Calculated properties

r2SCAN run on Ti3Ni12Sn (P4/mmm) finished: formation energy per atom = -0.38 eV atom⁻¹
r2SCAN run on orthorhombic AlNi2Y (Pmma) finished: Ni–Al nearest-neighbor distance = 2.39 Å, minimum Ni–Ni interatomic distance = 2.49 Å, Y–Ni nearest-neighbor distance = 2.72 Å
r2SCAN run on Ta3Nb3Rh2 (R32) finished: Ta–Nb nearest-neighbor distance = 2.57 Å, Ta–Rh nearest-neighbor distance = 2.86 Å
r2SCAN run on hexagonal GaIn2Y6 (P-62m) finished: m(In) = -0.08 μB, m(Ga) = -0.09 μB
r²SCAN+rVV10 shifted to the HSE06 gap run on orthorhombic LiK2AsS4 (Fddd) finished: absorption threshold for vertical transitions at α = 1 μm⁻¹ = 3.33 eV, computed absorption onset energy minus bandgap = 0.30 eV, absorption threshold for vertical transitions at α = 10 μm⁻¹ = 3.91 eV, coefficient of direct absorption for 589 nm light = 0.00 per μm, η_max of an ideal 0.5 μm thick solar cell (direct transitions only) = 2.1 %
r2SCAN run on monoclinic PaMnTeS2 (P21/m) finished: magnetic moment per atom = 0.00 μB per atom
r²SCAN+rVV10 run on orthorhombic CuCs2Br2Cl2 (Cmce) finished: m(Cu) = 0.54 μB, m(Br) = 0.09 μB, m(Cl) = 0.08 μB
r²SCAN+rVV10 run on cubic potassium thioantimonite (K3SbS3) (P213) finished: average partial charge on potassium by Bader partitioning = 0.81 e, average partial charge on antimony by Bader partitioning = 1.05 e, average partial charge on sulfur by Bader partitioning = -1.16 e